Calculated properties

amorphous SiO2 with 4.1 OH per nm², etch step (*O)2SiF(OH) + HCl(g) → (*O)2SiClF + H2O(g) (HCl replacing OH), at a site where one Si atom starts bonded to F at 1.59, O at 1.59, O at 1.61, O at 1.63 Å, 1.45 nm² cell by transition-state theory on ωB97M-V//r2SCAN+rVV10 with a CCSD(T) cluster correction (remark: r2SCAN+rVV10 missed its lab check on barriers; one patch of a glass that a learned potential made; one site of one small amorphous model; the reference surface relaxed to a lower form; the surface is metastable, as it has a lower form) => log10 k (k in s⁻¹) at 25 °C, starting from the adsorbed state -6.3, log10 k (k in s⁻¹) at 250 °C, starting from the adsorbed state 1.6